Calculated properties

With PBEsol, we obtain for amorphous Ru65Nb35 (melt-quenched) (remark: a learned potential made the glass) a DOS at EF of 0.92 states/(eV atom).
With LDA on PBEsol geometries, we obtain for randomly distributed Ti_Al substitutional defects in cubic IrAl (Pm3̄m) (6.1 per 100 lattice sites, or 12% of the Al sites) (remark: a cell changed shape, which a film might not allow) a DOS at EF of 0.29 states/(eV atom).
With r2SCAN, we obtain for a free-standing 1.11 nm thick (001) film of NiSi (Pnma) (16 atomic layers, both faces Si-terminated and cut 0.59 Å above the next Ni layer, with 5.9 F atoms/nm² adsorbed in an ordered layer on the top face) a DOS(EF) normalised by the number of atoms in the conductor of 0.393 states/(eV atom).
Calculations on randomly placed Ge atoms on Ru sites in Ru (P63/mmc) (3.1 per 100 lattice sites) with r2SCAN on PBEsol geometries yield a DOS at EF of 0.77 states/(eV atom).